Calculated properties

1. GeS (P63mc), at 2 GPa: PBE (remark: doubtful: it includes the strain energy of another functional's geometry) enthalpy difference with respect to the B1 phase 163.8 meV/atom
2. SmO (F$\bar{4}$3m), under 12 GPa: r2SCAN (remark: doubtful: it includes the strain energy of another functional's geometry) enthalpy difference with respect to the B1 phase 442.4 meV/atom
3. BaSe (P6$_{3}$/mmc), P = 0.5 GPa, initial space group P63/mmc: r2SCAN+D3(BJ) enthalpy difference with respect to the B1 phase 71.53 meV/atom
4. WC-type VN, under 9 GPa: r2SCAN (remark: doubtful: it includes the strain energy of another functional's geometry) enthalpy difference with respect to the B1 phase -229.4 meV/atom
5. LiF (Pm-3m), at 6 GPa: PBE (remark: doubtful: it includes the strain energy of another functional's geometry) enthalpy difference with respect to the B1 phase 294.5 meV/atom